Calculated properties

RPBE//rev-vdW-DF2 run on the reaction Ni(CO)4* → Ni(CO)3* + CO* on Ni/Si-terminated NiSi(111) precovered with 2.6 Si per nm², 1.16 nm² cell (remark: only an estimate, as no saddle converged; the reactant is unbound in this method, so this means little) finished: activation barrier from the adsorbed reactant = 1.13 eV